According to DFT-PBEsol, LuO3 (lutetium oxide) [Cmcm] ((001)-plane biaxial strain: -1%) has a near-Fermi-level density of states (DOS, window half-width ≈ 0.2 eV) of 1.069 states/eV per atom, a total energy per atom referenced to zero strain of 0.578 meV/atom and a mean in-plane stress σ_∥ (positive = tensile) of -1.083 GPa.
At the DFT-PBEsol level, InAl2P2Sb [P3m1] ((0001)-plane biaxial strain: +3.6%) shows a near-Fermi-level density of states (DOS, window half-width ≈ 0.2 eV) of 0.073 states/eV per atom, a total energy per atom referenced to zero strain of 21.10 meV/atom and a mean in-plane stress σ_∥ (positive = tensile) of 3.823 GPa.
According to vdW-DF-C09, Ru2ZnAl3 [Cmmm] has a near-Fermi-level density of states (DOS, window half-width ≈ 0.2 eV) of 0.356 states/eV per atom.
According to DFT-PBEsol, Hf2ZrTiN4 (hafnium zirconium titanium nitride) [P3m1] has a near-Fermi-level density of states (DOS, window half-width ≈ 0.2 eV) of 0.281 states/eV per atom, a modulus of rigidity (Hill average) of 159.8 GPa, an E_VRH of 401.2 GPa, a C11 of 529.6 GPa, a C12 of 151.4 GPa and a C13 of 130.3 GPa.
At the DFT-r2SCAN level, Co4Rh [I4/m] (-1% biaxial strain in the (001) plane) shows a near-Fermi-level density of states (DOS, window half-width ≈ 0.2 eV) of 0.801 states/eV per atom, a spin polarization near E_F of -65.13 %, a max. atomic spin moment m_s of 2.017 Bohr magnetons and a total energy per atom referenced to zero strain of 1.777 meV/atom.
At the r2SCAN+SOC level, VSnO2 [R-3m] shows a near-Fermi-level density of states (DOS, window half-width ≈ 0.2 eV) of 0.345 states/eV per atom, a max. atomic spin moment m_s of 1.846 Bohr magnetons and a maximum magnitude of the site-projected orbital moment of 0.033 Bohr magnetons.
According to WC, intermetallic ScHfRuNi [F-43m] has a near-Fermi-level density of states (DOS, window half-width ≈ 0.2 eV) of 0.679 states/eV per atom and a ⟨v_F⟩ of 4.454 10⁵ m/s.
According to WC, CaCuO2 (calcium copper oxide) [P4/mmm] ((110)-plane biaxial strain: +0.8%) has a near-Fermi-level density of states (DOS, window half-width ≈ 0.2 eV) of 0.177 states/eV per atom, a ⟨v_F⟩ of 6.666 10⁵ m/s, a total energy per atom referenced to zero strain of 1.219 meV/atom and a mean in-plane stress σ_∥ (positive = tensile) of 2.078 GPa.
According to HISS+SOC, intermetallic HfTiNbPd [P4mm] has a near-Fermi-level density of states (DOS, window half-width ≈ 0.2 eV) of 0.683 states/eV per atom and a ⟨v_F⟩ of 4.928 10⁵ m/s.
According to DFT-PBEsol, NbRh2 [Cmcm] (on the lattice of WRh2) has a near-Fermi-level density of states (DOS, window half-width ≈ 0.2 eV) of 0.942 states/eV per atom.
At the DFT-HSE06 level, intermetallic Ti2WNbRu4 [P4/mmm] shows a near-Fermi-level density of states (DOS, window half-width ≈ 0.2 eV) of 0.869 states/eV per atom.
At the revTPSS level, intermetallic Sc2Ti3Ir [R-3m] shows a near-Fermi-level density of states (DOS, window half-width ≈ 0.2 eV) of 1.581 states/eV per atom, a spin polarization near E_F of 5.06 % and a max. atomic spin moment m_s of 0.494 Bohr magnetons.
At the mBEEF level, intermetallic Ti3MoAl2 [P4/mmm] (same cell size and shape as Ti3MoGa2) shows a near-Fermi-level density of states (DOS, window half-width ≈ 0.2 eV) of 0.602 states/eV per atom.
According to rev-vdW-DF2, Y4ZnSi3 (yttrium zinc silicide) [P4/mmm] (same cell size and shape as Y4ZnGa3) has a near-Fermi-level density of states (DOS, window half-width ≈ 0.2 eV) of 0.796 states/eV per atom.
According to DFT-r2SCAN, intermetallic BaCuGa [P-6m2] has a near-Fermi-level density of states (DOS, window half-width ≈ 0.2 eV) of 1.002 states/eV per atom, a ⟨v_F⟩ of 3.501 10⁵ m/s, an orientationally averaged unscreened plasma frequency of 4.183 eV, an intraband plasma energy for polarisation parallel to the basal plane of 4.292 eV, a c-axis Drude plasma frequency of 3.957 eV and a product of resistivity and electron mean free path, averaged over directions of 13.40 10⁻¹⁶ Ω m².
At the DFT-r2SCAN level, intermetallic Ru2Ni [P-3m1] ((0001)-plane biaxial strain: +1.6%) shows a near-Fermi-level density of states (DOS, window half-width ≈ 0.2 eV) of 1.383 states/eV per atom, a ⟨v_F⟩ of 3.673 10⁵ m/s, an orientationally averaged unscreened plasma frequency of 7.336 eV, an intraband plasma energy for polarisation parallel to the basal plane of 7.916 eV, a c-axis Drude plasma frequency of 6.009 eV and a product of resistivity and electron mean free path, averaged over directions of 4.477 10⁻¹⁶ Ω m².
According to DFT-PBEsol, Al2B2P3As [P3m1] (strained +4.5% in shear between [0001] and [11-20]) has a near-Fermi-level density of states (DOS, window half-width ≈ 0.2 eV) of 0.087 states/eV per atom, a total energy per atom referenced to zero strain of 3.942 meV/atom and a τ of 1.709 GPa.
According to DFT (LDA), TaAgCu2 [P4/mmm] has a near-Fermi-level density of states (DOS, window half-width ≈ 0.2 eV) of 0.623 states/eV per atom and a ⟨v_F⟩ of 5.034 10⁵ m/s.
At the DFT-HSE06 level, MoO2I2 [C2/c] (at 4 GPa) shows a near-Fermi-level density of states (DOS, window half-width ≈ 0.2 eV) of 0.067 states/eV per atom.
At the DFT (LDA) level, Au2Te2Se [C2/m] shows a near-Fermi-level density of states (DOS, window half-width ≈ 0.2 eV) of 0.481 states/eV per atom.
According to BLYP, intermetallic Ni2CuSn [I-4m2] has a near-Fermi-level density of states (DOS, window half-width ≈ 0.2 eV) of 0.683 states/eV per atom and a ⟨v_F⟩ of 4.815 10⁵ m/s.
According to DFT-HSE06, BaZn2AgGe [I4mm] has a near-Fermi-level density of states (DOS, window half-width ≈ 0.2 eV) of 0.331 states/eV per atom.
According to OFR2, MgY3N (magnesium yttrium nitride) [Pm-3m] (same cell size and shape as MgSc3N) has a near-Fermi-level density of states (DOS, window half-width ≈ 0.2 eV) of 0.761 states/eV per atom.
According to HISS, PtPdSe4 (platinum palladium selenide) [C2/m] (under biaxial strain of +1.5% in the (100) plane, other dimensions fixed) has a near-Fermi-level density of states (DOS, window half-width ≈ 0.2 eV) of 0.199 states/eV per atom.